DFT results

With r2SCAN+rVV10, we obtain for Ag3IrBr8 (space group R-3m) an exfoliation energy of 15.3 meV/Å², an exfoliation energy of 70 meV/atom, a layer states at Fermi level of 0.87 per eV per atom, a layer work function of 6.38 eV and a layer net moment of 1.02 μB per formula unit.

With r2SCAN+rVV10, we obtain for VOF3 (space group Cmc21) an exfoliation energy of 19.3 meV/Å², an exfoliation energy of 59 meV/atom, a layer ionisation energy of 10.39 eV and a layer electron affinity of 7.00 eV.

With r2SCAN+rVV10, we obtain for Ti2SbSe6 (space group C2/m) an exfoliation energy of 18.1 meV/Å², an exfoliation energy of 71 meV/atom, an exfoliation energy from a better stacking of 19.9 meV/Å², a layer states at Fermi level of 0.21 per eV per atom and a layer work function of 5.64 eV.

Calculations on Te2SO7 (space group Pmn2_1) with r2SCAN+rVV10 yield an exfoliation energy of 45.6 meV/Å², an exfoliation energy of 93 meV/atom and an exfoliation energy without relaxing the layer of 65.1 meV/Å².

With r2SCAN+U+rVV10, we obtain for MnSn2O2Br2 (space group C2/m) an exfoliation energy of 18.3 meV/Å², an exfoliation energy of 58 meV/atom and a layer ionisation energy of 5.94 eV.

Calculations on BiNO6Se (space group C2/c) with r2SCAN+rVV10 yield an exfoliation energy of 25.5 meV/Å², an exfoliation energy of 49 meV/atom and a layer ionisation energy of 7.56 eV.

Calculations on Ni2PTe2 (space group P6_3/mmc) with r2SCAN+rVV10 yield an exfoliation energy of 23.5 meV/Å², an exfoliation energy of 52 meV/atom, an exfoliation energy from a better stacking of 28.0 meV/Å², a layer states at Fermi level of 0.44 per eV per atom and a layer work function of 4.45 eV.

Calculations on InCdF3 (space group C2/m) with r2SCAN+rVV10 yield an exfoliation energy of 18.7 meV/Å², an exfoliation energy of 44 meV/atom, a layer ionisation energy of 5.59 eV and a layer electron affinity of 3.30 eV.